Computed values

Compound & Case & Theory & Remark & Ground-state intrinsic atomic orbital (IAO) charge on the oxygen atom [e] \\
\hline
SiO2 on the polar planes of GaN & O atom (bonded to 2 Si at 1.56 to 1.66 Å with an angle of 168°; 2.4 Å from the defect's centre; 3.2 Å into the amorphous SiO2 from the interface at the Ga face (0001) of GaN) at an O vacancy (charge +2; 2.5 Å into the amorphous SiO2 from the interface at the Ga face (0001) of GaN) in a stack & HSE06 & one small model of the interface; a bond of the stack has broken; this charge may be bound only by the small cell & -0.88 \\
HfO2 on Si(001) & O atom (bonded to 4 Hf at 2.05 to 2.30 Å; 2.5 Å from the defect's centre; 3.4 Å into the amorphous HfO2 from the interface) at an O vacancy (charge +2; 2.7 Å into the amorphous HfO2 from the interface) in a stack & HSE06 & one small model of the interface; includes a wider rearrangement of the stack; atoms move off their sites & -0.77 \\
HfO2/SiO2 on Si0.5Ge0.5(001) strained to Si & O atom (bonded to 4 Hf at 2.11 to 2.33 Å; 1.9 Å into the amorphous HfO2 from the SiO2/HfO2 interface nearest the channel's upper face) in a stack & HSE06 & one small model of the interface; the alloy is an ordered stand-in & -0.81 \\
a-ZrO2-coated a-Al2O3 & O atom (bonded to 3 Zr at 2.12 to 2.26 Å; 4.5 Å from the defect's centre; 3.6 Å into the amorphous ZrO2 from the other interface) at an O vacancy (charge +2; 4.1 Å into the amorphous ZrO2 from the interface) in a stack & HSE06 & one small model of the interface; includes a wider rearrangement of the stack & -0.83 \\
a-HfO2-coated a-In3GaZn2O8 & O atom (bonded to 2 Al at 1.78 to 1.82 Å and 1 Zn at 1.88 Å; bonded to the added Al; 1.2 Å into the amorphous HfO2 from the interface) at an O vacancy with 2 Al in place of 2 Hf beside it (charge 0; 1.1 Å into the amorphous HfO2 from the interface) in a stack & HSE06 & one small model of the interface; includes a wider rearrangement of the stack; atoms move off their sites & -1.06 \\
Si(001) with an overlayer of Si4O5N2 & O atom (bonded to 2 Si at 1.64 to 1.70 Å with an angle of 152°; 2.5 Å from the defect's centre; 2.7 Å into the amorphous Si4O5N2 from the interface) at an O vacancy with added F (charge +1; 0.3 Å into the amorphous Si4O5N2 from the interface) in a stack & HSE06 & one small model of the interface & -0.89 \\
a-HfO2-coated a-InGaZn4O7 & O atom (bonded to 1 H at 0.99 Å, 1 Zn at 2.01 Å and 1 In at 2.10 Å; bonded to the added H; 5.0 Å into the amorphous InGaZn4O7 from the interface) at Hf on Zn's site with added H (charge +3; 3.5 Å into the amorphous InGaZn4O7 from the interface) in a stack & HSE06 & one small model of the interface; includes a wider rearrangement of the stack & -0.95 \\
a-Al2O3-coated a-InGaZnO4 & O atom (bonded to 1 N at 1.31 Å and 1 Al at 1.80 Å with an angle of 125°; bonded to the added N; 2.8 Å into the amorphous Al2O3 from the interface) at an O vacancy with added N (charge +4; spin moment 1 μB; 1.5 Å into the amorphous Al2O3 from the interface) in a stack & HSE06 & one small model of the interface; includes a wider rearrangement of the stack; an unsure alignment; atoms move off their sites & -0.45 \\